At the rev-vdW-DF2 level, the band of the bend of OH bonded to Si (mixed with the rock of CH3 bonded to C; rock of CH3 bonded to N; the highest in wavenumber of 3 such; 2 modes per cell) at the reacting site before the step (O)2Hf(NEtMe)2* + H2O → (O)2Hf(NEtMe)(OH)* + HNEtMe (earlier: Hf(NEtMe)4 binds at O-H and loses NEtMe as HNEtMe, then the grafted group loses NEtMe as HNEtMe to another O-H) on SiO2 (amorphous, surface OH: 4.1 nm⁻²) (1.5 nm² cell) (remark: not checked against measurements; one small patch, and a learned potential made the glass) shows an IR intensity per cell with the field normal to the surface of 28 km/mol.
At the r2SCAN molecular dynamics level, the Si primary knock-on atom (PKA) in Si2N2O (sinoite structure, axes c < b < a, bonded to 3 N and 1 O, 200-atom cell at 0 K, kicked along [0.4 -1 0.14], 32° from pointing at a bonded neighbour, on a line that passes 0.5 Å from the Si atom 3.0 Å ahead) (remark: this method missed its lab check in oxides) shows a displacement threshold energy Ed for creating a stable defect of any kind of 53.8 eV and a minimum recoil energy to create a vacancy–interstitial pair of either the recoiling atom or another atom of 59.0 eV.
At the transition-state theory on rev-vdW-DF2//r2SCAN+rVV10 level, the reaction Si-H* + NiCp2 → Si-Ni(C5H5)* + CpH (ligand exchange on a hydrogen-ended surface) on Si(100)-(2×1):H, one H per surface dimer atom (1.18 nm² cell) (remark: not checked against measurements; a spin crossing wasn't calculated; its electronic state is in doubt; this method's largest rise lies between other states) shows a log10 of the rate coefficient in s⁻¹ for crossing the barrier out of the adsorbed state at 100 °C of 7.2, a log10 of the rate coefficient in s⁻¹ for crossing the barrier out of the adsorbed state at 200 °C of 8.3, a log10 of the rate coefficient in s⁻¹ for crossing the barrier out of the adsorbed state at 300 °C of 9.0 and a log10 of the rate coefficient in s⁻¹ for crossing the barrier out of the adsorbed state at 400 °C of 9.5.
According to r2SCAN ΔSCF on r2SCAN+rVV10 geometries, a C atom (bonded to O and Co, and to O of the surface) of intact adsorbed CoCp(CO)2 on bare m-ZrO2(-111) surface (coverage 0.75 per nm²) (remark: its lab check passed, but had no case like this; less sure, as electrons probably drifted into a level that the hole pulls down) has a C 1s binding energy (referenced to the vacuum level of the adsorbate-free surface, calibrated to one measured line) of 291.93 eV.
At the r2SCAN ΔSCF level, a Zn atom (with a share of the trapped electrons; neighbours O at 2.02, 2.03 and 2.24 Å; nearest metal Zn at 2.45 Å; 3.75 Å from the defect) at interstitial H (charge -1; as a hydroxyl; nearest metals Ga at 2.4 Å, Zn at 2.6 Å, Zn at 2.7 Å, Zn at 2.8 Å and Zn at 2.8 Å) in amorphous Ga-Zn oxide (Ga:Zn = 1:5) (remark: not checked against measurements; a learned potential made the glass; metals trap two of the electrons, and in HSE06 such forms are almost never as stable as charge +1; includes a lasting rearrangement of the glass; without the cell's charged background, about 0.2 eV higher per unit of positive charge) shows a Zn 2p core-level binding energy shift relative to the Zn average in the defect-free film of -0.09 eV.
According to binary-encounter-Bethe (BEB) theory on G0W0 levels//ωB97X-D3(BJ), gaseous C2H3 (name: vinyl radical) (remark: not checked against measurements) has a total cross section for ionization by electron impact at 70 eV of 5.19 Å², a total cross section for ionization by electron impact at 100 eV of 5.02 Å², a total cross section for ionization by electron impact at 200 eV of 3.93 Å², a total cross section for ionization by electron impact at 500 eV of 2.28 Å² and a total cross section for ionization by electron impact at 1000 eV of 1.38 Å².
According to r2SCAN+rVV10, an isolated (0001)-oriented La2O3 film with 6 cation layers, taken from the hexagonal P-3m1 structure (indexed on a 3.9 × 3.9 × 6.1 Å cell, 2×2 cell, bare, doped with 2 Sr for La and 1 O vacancy per 53 Å² cell, dopants in the middle layers) (remark: not checked against measurements) has an average effective coordination number of Sr of 5.4, an average Sr–ligand distance in the first coordination shell of 2.516 Å, a mean Bader charge qB of strontium of 1.55 e, a min. Sr–Sr pair distance of 3.84 Å, a minimum Sr–oxygen vacancy separation of 2.42 Å and an average change in the vectors between bonded atoms far from any dopant of 0.08 Å.
At the RPBE level, an N dangling bond (backed by two Si) near the interface of Si3N4 on the polar faces of Al0.25Ga0.75N (2.4 Å into the amorphous Si3N4 from interface 2, the N face, (000-1), of Al0.25Ga0.75N against Si3N4, total charge 0, reaction: N-H + H′2 → N-H′ + HH′) (remark: one path at one site in one model; an end point may not be fully relaxed; more than one step, with one saddle converged; the path dips below its end; not checked against measurements) shows a reverse reaction barrier of 1.15 eV.
According to RPBE ΔSCF on r2SCAN+rVV10 geometries, a C atom (bonded to N and 3 C; one of 2 alike) of intact adsorbed SiH2(NHtBu)2 on clean C54-TiSi2(001) slab (coverage 0.64 per nm²) (remark: its lab check passed, but had no case like this; the thin slab distorts; the surface is metastable, as it has a lower form; at best metastable, as a reacted form is lower; the hole is probably overscreened in this small cell) has a binding energy of the C 1s photoemission line (zero at the Fermi level, calibrated using one measured line) of 286.85 eV.
At the r²SCAN level, an As interstitial (As_i) in zinc-blende GaAs (No. 216) (net spin 0 μB at charge +1 and 1 μB at charge 0, in a metastable form at charge +1) (remark: this method missed its lab check) shows a (+/0) charge transition level above the VBM of 0.15 eV and a (+/0) charge transition level below the CBM of 0.81 eV.
According to HSE, the Cu–Lu complex (Cu_i–Lu_Hf) in monoclinic HfO2 (No. 14) (charge +1, spin 1/2, about C1 symmetry, nucleus: O with 1 Cu at 1.91 Å and 3 Hf at 2.13 to 2.19 Å, 1.91 Å from the atom with the most spin) has a spin-up minus spin-down p occupation in the atom's PAW sphere of 0.078 electrons.
According to r²SCAN, Mg-site Li (Li_Mg) in MgZn3Se4 (No. 215) (an ordered alloy) has a number of unpaired electrons (q = 0) of 1 and a number of unpaired electrons (q = -1) of 0.0.
At the r²SCAN level, Mg grain-boundary diffusion in the Σ = 11 (113)[1-10] symmetric tilt GB of FCC Rh (remark: this method missed its lab check) shows a segregation energy referenced to the solute's lowest-energy site in bulk Rh (negative values favor segregation) of -0.20 eV.
According to r2SCAN+rVV10//rev-vdW-DF2, H* on Al/Ir-terminated IrAl(110) bearing 11.7 H* per nm² (1.02 nm² cell) (remark: the same calculation in rev-vdW-DF2 missed its lab check on clean surfaces) has a reaction energy of formation from gaseous H2 of -0.69 eV and a weakening of adsorption relative to the clean surface (positive if weaker) of 0.04 eV.
According to HSE, Mg-site Au (Au_Mg) in MgO (No. 225) (charge +2, spin 1/2, about D4h symmetry, nucleus: Mg with 6 O at 2.05 to 2.18 Å, 3.04 Å from the atom with the most spin, mean of 8 alike) (remark: the isotropic part lacks core polarization) has an isotropic HFCC of magnesium-25 of 0.73 MHz and a ²⁵Mg axial hyperfine parameter b (A∥ = a + 2b) of -0.10 MHz.
According to optB88-vdW//rev-vdW-DF2, C2H5(ads) on PF3-precovered Ir(111) with a PF3 areal density of 2.9 × 10^14 cm⁻² (1.03 nm² cell) (remark: the same calculation in rev-vdW-DF2 missed its lab check on clean surfaces) has a reaction energy of formation from gaseous CH4 and gaseous H2 of 0.67 eV and a weakening of adsorption relative to the clean surface (positive if weaker) of -0.08 eV.